First-principles data

| Crystal | Symmetry | System | Theory | Remark | Result |
|---|---|---|---|---|---|
| rhombohedral La$_2$CaSiO$_6$ | R$\bar{3}$, no. 148 | - | DFT (PBEsol) | - | directionally averaged hole effective mass (harmonic mean) 1.449 m0; Hill shear modulus 56.21 GPa; Hill-averaged Young's modulus 150.3 GPa; C11 251.0 GPa; C12 106.6 GPa |
| D0a Cu$_3$Ti | - | ε_[010] = -1%, uniaxial | EAM (force field) | without LO-TO splitting | highest phonon wavenumber at q = 0 (without LO–TO splitting) 284 cm⁻¹ |
| tetragonal SnGdO | P4/nmm, no. 129 | - | DFT-LDA | - | net spin moment 2.32 μ_B/atom |
| monoclinic GaAlCr$_2$S$_6$ | Cm, no. 8 | - | optB88-vdW+U | doubtful: it includes the strain energy of another functional's geometry | ΔE$_{mix}$ vs. Cmc21 CrAlS$_3$ and Cmc21 CrGaS$_3$ -0.003 meV/atom |